Computed values

first saddle point on the reaction path for In–As bond rupture by HCl in water-solvated In(OH)₂(H₂O)-AsH₂ (cluster model for InAs), 3 further explicit waters, etchant at 1 mol/L, its parts already together, a path on which the metal first binds the new group; at this point: In-Cl forms and In-O breaks / ωB97M-V/SMD//B3LYP-D4 / In-As Wiberg bond order (bond to the leaving group): 0.94 / intrinsic atomic orbital charge on the central In: 1.19 e / intrinsic atomic orbital charge on the leaving As: -0.14 e / In-Cl Wiberg bond order (forming bond): 0.25
second transition state of In-As bond rupture in the wet etching of InAs by aqueous OH⁻ (cluster model In(OH)₂(H₂O)-AsH₂), 2 further explicit waters, etchant at 1 mol/L, hydrolysis; at this point: H transfer / ωB97M-V/SMD//B3LYP-D4 / In-As Wiberg bond order (bond to the leaving group): 0.04 / intrinsic atomic orbital charge on the central In: 1.56 e / intrinsic atomic orbital charge on the leaving As: -0.38 e
TS1 of the acid hydrolysis, with H₃O⁺ in aqueous solution, of the In-As bond linking In(OH)₂(H₂O) and AsH₂ in an InAs cluster model, 1 further explicit water, etchant at 1 mol/L, hydrolysis; at this point: 3 H transfers / ωB97M-V/SMD//B3LYP-D4 / In-As Wiberg bond order (bond to the leaving group): 0.80 / intrinsic atomic orbital charge on the central In: 1.45 e / intrinsic atomic orbital charge on the leaving As: 0.11 e
third transition state for In–As bond cleavage in In(OH)₂(H₂O)-AsH₂ (InAs cluster model) by HF in water, 6 further explicit waters, etchant at 1 mol/L, a path on which the metal first binds the new group; at this point: In-As breaks / ωB97M-V/SMD//B3LYP-D4 / In-As Wiberg bond order (bond to the leaving group): 0.10 / intrinsic atomic orbital charge on the central In: 1.58 e / intrinsic atomic orbital charge on the leaving As: 0.13 e